First-principles data

Formula; System; Method; Remark; Ligand-uptake reaction energy [eV]
ZrF4 (β polymorph), (100) surface; reaction Zr(dmae)* + F* + Hdmae(g) → Zr(dmae)2* + HF(g) (dmae = 2-dimethylaminoethoxide) at a top Zr atom (originally bonded to 6 F), 1.54 nm^2 surface supercell; rev-vdW-DF2//r2SCAN+rVV10; "not checked against measurements; a state may be metastable"; 0.21